Simulation summary

The (001) surface of Ca3MgSe4 (space group P4/mmm) was studied in r²SCAN, where its surface energy per unit area equals 0.42 J/m2.
The (124) surface of ordered InAs0.25P0.75 (space group Amm2) was studied in r2SCAN+rVV10, where its surface energy per unit area equals 0.80 J/m2.
The (310) surface of Sb3TeSe3 (space group I-43m) was studied in r2SCAN+rVV10, where its surface energy per unit area equals 0.32 J/m2.
The (10-10) surface of 9R-BaRuO3 was studied in r²SCAN, where its surface energy per unit area equals 0.98 J/m2.